tetragonal molybdenum digermanide, -1.2% axial strain in the [100] direction / HSE06 / lowest optical phonon frequency at Γ (imaginary shown as negative) 194.3 cm^-1